| Formula | Symmetry | Method | Electron effective mass in the ab plane [m_e] | Electron effective mass along [001] [m_e] |
|---|---|---|---|---|
| Rb3TeO3F3 | R3, #146 | DFT (r2SCAN) | 0.73 | 0.70 |